Simulation summary

[r²SCAN] V2RhPd (space group P4/mmm): DOS at the Fermi level = 0.67 per eV per atom
[r2SCAN+U] SnMoO₂ (space group P2/c): DOS at the Fermi level = 0.12 per eV per atom
[r²SCAN] HfNi₁₅Zn₄ (space group P4/mmm): DOS at the Fermi level = 0.61 per eV per atom
[r²SCAN] Hf2MnGa3 (space group P63/mmc): DOS at the Fermi level = 0.45 per eV per atom
[r²SCAN] FeNiRh₂ (space group I4/mmm): DOS at the Fermi level = 0.62 per eV per atom
[r²SCAN] Y₂Sc₂Si₂C (space group I4/mmm): DOS at the Fermi level = 0.060 per eV per atom
[r²SCAN] Sr₂AuZn (space group P2₁/m): DOS at the Fermi level = 0.63 per eV per atom
[r2SCAN+rVV10] La₅Bi₃ (space group P6₃/mcm): DOS at the Fermi level = 0.72 per eV per atom
[r²SCAN] Ca₈AgAu₂ (space group Cm): DOS at the Fermi level = 0.78 per eV per atom
[r²SCAN] Pd₃Pt₂Sn₂ (space group C2/m): DOS at the Fermi level = 0.37 per eV per atom
[r²SCAN] Co₂Rh₃Pt₂ (space group Cmmm): DOS at the Fermi level = 0.98 per eV per atom
[r²SCAN] Hf3Pd4As4 (space group Pm): DOS at the Fermi level = 0.080 per eV per atom
[r²SCAN] CaCuIn (space group Pnma): DOS at the Fermi level = 0.37 per eV per atom
[r²SCAN] Y₂CoGa₃ (space group Cm): DOS at the Fermi level = 0.44 per eV per atom
[r²SCAN] WNi9Zn2 (space group P4/mmm): DOS at the Fermi level = 0.47 per eV per atom
[r²SCAN] Ce₃ReN₆ (space group Cmc2₁): DOS at the Fermi level = 0.65 per eV per atom
[r²SCAN] SrRhAlSi2 (space group I-4m2): DOS at the Fermi level = 0.27 per eV per atom
[r²SCAN] Ba₂Pd₆SiB (space group R3̄m): DOS at the Fermi level = 0.54 per eV per atom
[r²SCAN] Zr₆CrSb₂ (space group P6̄2m): DOS at the Fermi level = 0.73 per eV per atom
[r²SCAN] Pd8AlP2 (space group C2/m): DOS at the Fermi level = 0.32 per eV per atom
[r²SCAN] Ti₃Mn₂Cu (space group P4/mmm): DOS at the Fermi level = 0.97 per eV per atom
[r²SCAN] Mn₃Ir (space group Cmcm): DOS at the Fermi level = 0.43 per eV per atom
[r²SCAN] PdPt₈B₅ (space group C2/m): DOS at the Fermi level = 0.18 per eV per atom
[r²SCAN] ScHf₂Zr₅ (space group I4/mmm): DOS at the Fermi level = 1.44 per eV per atom